At the DFT-LDA level, In2S (diindium sulfide) [P31m] (remark: doubtful: it includes the strain energy of another functional's geometry) shows a ΔE_f of -0.4 eV atom⁻¹. At the GGA-PBEsol level, PbSr2Ge2 [Cmmm] shows a ΔE_f of -0.6 eV atom⁻¹.